rev-vdW-DF2 run on Sr2RhAl (R3m) finished: D(E) averaged from about 0.2 eV below to about 0.2 eV above EF = 0.697 states/eV per atom, average Fermi velocity = 3.720 10⁵ m/s
MS2 run on NbPdGe (P63mc), on the lattice of HfPdGe finished: calculated bandgap energy = 0.0 eV
hybrid DFT (HSE06) run on NaY2AgSe4 (P2/m) finished: calculated bandgap energy = 2.5 eV
DFT-PBEsol run on Zn5SeTe4 (I-4m2) finished: stiffness matrix element C13 = 41.99 GPa, stiffness matrix element C33 = 72.85 GPa, stiffness matrix element C44 = 33.02 GPa, νH = 0.297, polycrystalline P-wave velocity = 3.884 km/s, speed of sound (shear waves, polycrystal) = 2.088 km/s
HISS run on ScInC (R-3m), on the lattice of ScInO finished: calculated bandgap energy = 0.0 eV
LAK run on ZrHgSe2 (R-3m) finished: mh* (harmonic average over directions) = 0.341 m₀
DFT (r2SCAN) run on ZrZnSb2 (Amm2), on the lattice of ZrAlSb2 finished: D(E) averaged from about 0.2 eV below to about 0.2 eV above EF = 0.579 states/eV per atom, Drude ħω_p (rms average over x, y and z) = 4.918 eV, ρ × λ (directional average) = 13.59 10⁻¹⁶ Ω m²
DFT-PBEsol run on Nb2IrZn (P4/mmm) (remark: without LO-TO splitting) finished: highest Γ-point phonon frequency = 224 cm⁻¹
HSE06+BSE run on LiVF6 (Fm-3m) finished: lowest direct exciton binding energy = 3.724 eV, spectral position of the lowest-energy bright exciton = 2.676 eV
optPBE-vdW run on Bi2Sb2SSeTe4 (Cm), +1% uniaxial strain along [001] finished: energy relative to the unstrained structure = 0.478 meV per atom, longitudinal stress in uniaxial tension (+) or compression (−) = 0.478 GPa
r²SCAN+D3(BJ) run on Sb6WO12 (R-3) finished: average electronic part of the relative permittivity = 4.983, n∞ (orientational average) = 2.232, double refraction (ne − no) = 0.131
MACE-MPA-0 (machine-learned potential) run on CaBi2O6 (P-31m), -0.5% biaxial strain in the (0001) plane finished: average volume per atom = 15 Å³ per atom